When intermetallic MnGaAl (space group #38) is calculated with AM05, the theoretical energy gap is 0.00 eV. We ran PBEsol on the point defect Bi_Se in PbSe₂ (lead selenide) (space group #140) (1 out of 16) and found that its ΔE_sub is 0.86 eV. When the (110) face of intermetallic Ba₃LaAg₄ (space group #123) (5.6 Å slab) is calculated with optB88-vdW, the density of states N(E) averaged over approximately EF ± 0.2 eV is 0.815 states/eV per atom. We ran HSEsol+SOC on the (100) face of AlIn₄P₄Sb (space group #119) (8.4 Å slab) and found that its theoretical energy gap is 1.12 eV. We ran PET-MAD-S 1.6 (machine-learned potential) on InBr₂ (indium bromide) (space group #52) and found that its cell volume per atom is 36.1 A^3/atom. When a neutral N vacancy (site 3 of 8) in InAl7N8 (space group Pm) (32-atom cell) is calculated with r2SCAN, the average outward relaxation of the first-neighbor shell around the defect is -0.001 Å and the maximum change in position of a host atom is 0.472 Å. When the point defect B_P⁰ in B₄P₂AsSb (space group #115) (periodic cell with 32 atoms) is calculated with r2SCAN, the average outward relaxation of the first-neighbor shell around the defect is -0.166 Å and the maximum change in position of a host atom is 0.201 Å. We ran r2SCAN on the (0001) surface of D024 ZrPt3 (space group P63/mmc) (6.9 Å film) and found that its mean nearest-neighbour (NN) spacing is 2.792 Å, its film thickness (nucleus to nucleus) is 4.578 Å and its shortest interatomic distance d_min is 2.773 Å. When the point defect N_O (site 1 of 2) in La₃LuO₆ (lanthanum lutetium oxide) (space group #148) (1 out of 24) is calculated with HSE06, the theoretical maximum gap around the Fermi energy is 2.356 eV, the theoretical electronic gap between occupied and empty levels is 2.356 eV, the M_tot per cell is 1 μ_B and the maximum local spin moment is 0.770 μ_B. When SrCaO₄ (strontium calcium oxide) (space group #12) is calculated with r2SCAN (remark: doubtful: it relaxed to a cell whose proportions differ from the given one's by over 8%), the cell volume per atom is 13.7 A^3/atom. We ran SevenNet-l3i5 (machine-learned potential) on intermetallic Yb₂Pd₃Ir (space group #166) and found that its E_form is -0.68 eV atom⁻¹. We ran BEEF-vdW on the (110) surface of Sc3Rh2Ag (space group P4/mmm) (6.8 Å film) (remark: doubtful: it includes the strain energy of another functional's geometry) and found that its specific surface energy is 1.33 J m⁻².